First-principles data

Crystal  Case  Theory  Remark  Dissociation energy at 0 K [eV]
the gas-phase dissociation RhCp(SMe2)⁺ → RhCp + Me2S⁺  -  ωB97M-V//ωB97X-D3(BJ)  not checked against measurements  4.00
the gas-phase dissociation Si(SiH3)Cl⁻ → SiCl⁻ + SiH3  -  ωB97M-V//ωB97X-D3(BJ)  not checked against measurements  2.92
the gas-phase dissociation GaClI2⁺ → GaClI⁺ + I  -  ωB97M-V//ωB97X-D3(BJ)  not checked against measurements  0.85
gas-phase dissociation GaHMe2⁺ → GaMe2 + H⁺  -  ωB97M-V//ωB97X-D3(BJ)  not checked against measurements  7.95
SnH2(SiH3)⁺ → H⁺ + SnH(SiH3) in the gas phase  -  ωB97M-V//ωB97X-D3(BJ)  not checked against measurements  8.46
gas-phase dissociation dmp⁺ (rearranged) → (CH3)2NCH2CH2 + CH2⁺  parent molecule: 3-dimethylaminopropyl radical  ωB97M-V//ωB97X-D3(BJ)  not checked against measurements  9.56
gas-phase dissociation Si(iBu)F3⁻ → Si(iBu)F2 + F⁻  -  ωB97M-V//ωB97X-D3(BJ)  not checked against measurements; the ion is at best metastable; a dipole-bound anion wouldn't show in this basis  2.87
InF3(C2H4)⁺(g) dissociating from its rearranged geometry to InF2(C2H4)⁺(g) and F(g)  -  ωB97M-V//ωB97X-D3(BJ)  not checked against measurements  2.15
gas-phase dissociation ScCl2(OMe)⁺ → ScCl2 + OCH3⁺ (rearranged)  -  ωB97M-V//ωB97X-D3(BJ)  not checked against measurements; unsure, as CCSD(T) disagrees  2.06
the gas-phase dissociation AlH2(nBu)⁺ → AlH2⁺ + nBu  -  ωB97M-V//ωB97X-D3(BJ)  not checked against measurements  1.81
gas-phase dissociation Ir(hfac)(cod)⁺ → Ir(hfac) + cod⁺  cod: 1,5-cyclooctadiene, hfac: hexafluoroacetylacetonato  ωB97M-V//ωB97X-D3(BJ)  not checked against measurements  6.26
gas-phase dissociation Ir(MeCp)⁻ → Ir + MeCp⁻  -  ωB97M-V//ωB97X-D3(BJ)  not checked against measurements; includes a large, rough spin-orbit shift  2.30
gas-phase reaction SnFI2⁺ → SnI2⁺ (rearranged) + F  -  ωB97M-V//ωB97X-D3(BJ)  not checked against measurements  3.71
gas-phase dissociation SiCl3(OPh)⁻ → SiCl3 + OPh⁻  -  ωB97M-V//ωB97X-D3(BJ)  not checked against measurements  2.53
gas-phase dissociation ZnEt2(NCMe)⁻ → ZnEt(NCMe)⁻ (as loosely held pieces) + C2H5  NCMe: acetonitrile  ωB97M-V//ωB97X-D3(BJ)  not checked against measurements; the ion is at best metastable; a dipole-bound anion wouldn't show in this basis  1.74
gas-phase dissociation Zn(NHMe)2⁺ → Zn(NHMe)⁺ + NHMe  -  ωB97M-V//ωB97X-D3(BJ)  not checked against measurements; a ground state's spin is unsure  3.06
the gas-phase dissociation Te(SiMe3)Cl⁺ → Te(SiMe3)⁺ + Cl  -  ωB97M-V//ωB97X-D3(BJ)  not checked against measurements  2.62
gas-phase dissociation WOCl4(NCMe)⁺ → WOCl4 + MeCN⁺  NCMe: acetonitrile  ωB97M-V//ωB97X-D3(BJ)  not checked against measurements  3.03
gas-phase dissociation P(NMe2)3⁺ → P(NMe2)2⁺ + NMe2  -  ωB97M-V//ωB97X-D3(BJ)  not checked against measurements  1.60
gas-phase dissociation Sn(iPr)(NMe2)⁺ → Sn(NMe2) + iPr⁺  -  ωB97M-V//ωB97X-D3(BJ)  not checked against measurements  2.06
gas-phase dissociation SiMe3Br⁺ → SiMe3 + Br⁺  -  ωB97M-V//ωB97X-D3(BJ)  not checked against measurements  6.34
gas-phase dissociation GeH2⁺ (in loosely held pieces) → GeH⁺ + H  -  ωB97M-V//ωB97X-D3(BJ)  not checked against measurements  1.84
the gas-phase dissociation TiF⁺ → Ti + F⁺  -  ωB97M-V//ωB97X-D3(BJ)  not checked against measurements; a ground state's spin is unsure  16.35
gas-phase dissociation SiH3(SMe)⁻ (in loosely held pieces) → SiH3 + SMe⁻  -  ωB97M-V//ωB97X-D3(BJ)  not checked against measurements; the ion is at best metastable  1.71